Calculated properties

Compound, System, Method, Remark, Result
bare TiN(100), "reaction SiH3(NSi2H6) → SiH3* + NSi2H6* at a full inhibitor layer of aniline (bound by aniline → C6H6N* + ½ H2; 4.5 per nm²), less one molecule per cell,, 1.78 nm² cell, gas at 10 Pa", transition-state theory on r2SCAN+rVV10, "not checked against measurements; from a constrained structure, not a true saddle; the product can fall back, so it assumes a further step that takes 1 s; the top may be a constrained point on the way into the layer; with estimated vibrations", "log10 of the net rate per site in s⁻¹, ignoring competing reactions (150 °C) -6.1; log10 of the net rate per site in s⁻¹, ignoring competing reactions (250 °C) -8.0; log10 of the net rate per site in s⁻¹, ignoring competing reactions (350 °C) -9.2"
aminated monoclinic HfO₂(001) surface with 3.8 NH₂ and 3.8 OH groups per nm² (all in bridging sites), "reaction N-H* + MoO2Cl2 → N-MoO2Cl* + HCl at a full inhibitor layer of aniline (bound by aniline + NH2* → C6H6N* + NH3; 3.8 per nm²), less one molecule per cell,, 1.06 nm² surface unit cell, gas-phase pressure of 10 Pa", transition-state theory on rev-vdW-DF2//r2SCAN+rVV10, not checked against measurements; an unconfirmed saddle; the slab has a lower form; with estimated vibrations, "log10 of the net rate per site in s⁻¹, ignoring competing reactions (250 °C) 0.9; log10 of the net rate per site in s⁻¹, ignoring competing reactions (400 °C) 0.3; log10 of the net rate per site in s⁻¹, ignoring competing reactions (550 °C) 0.0"
a-SiO₂ (4.1 OH/nm²), "reaction Ru(tmm)(CO)3 → Ru(tmm)(CO)2* + CO (Ru(tmm)(CO)3 = tricarbonyl(trimethylenemethane)ruthenium) at a full inhibitor layer of phenylphosphonic acid (bound by PhPO3H2 + OH* → PC6H6O3* + H2O; 3.4 per nm²), 1.45 nm² surface unit cell, gas-phase pressure of 10 Pa", transition-state theory on r2SCAN+rVV10, "not checked against measurements; from a constrained structure, not a true saddle; one patch of a glass that a learned potential made; the final products' energy is unknown; the slab has a lower form; with estimated vibrations", "log10 of the net rate per site in s⁻¹, ignoring competing reactions (150 °C) -70.0; log10 of the net rate per site in s⁻¹, ignoring competing reactions (250 °C) -57.0; log10 of the net rate per site in s⁻¹, ignoring competing reactions (350 °C) -48.1"
bare W(110) surface, "reaction [C6H5N]H* + Ta(NtBu)(NMe2)3 → [C6H5N]Ta(NtBu)(NMe2)2* + HNMe2 (Ta(NtBu)(NMe2)3 = (tert-butylimido)tris(dimethylamido)tantalum) at a full inhibitor layer of aniline (bound by aniline → C6H6N* + ½ H2; 2.7 per nm²), 1.48 nm² surface unit cell, gas-phase pressure of 10 Pa", transition-state theory on r2SCAN+rVV10, not checked against measurements; with estimated vibrations, "log10 of the net rate per site in s⁻¹, ignoring competing reactions (150 °C) -10.5; log10 of the net rate per site in s⁻¹, ignoring competing reactions (250 °C) -9.8; log10 of the net rate per site in s⁻¹, ignoring competing reactions (350 °C) -9.3"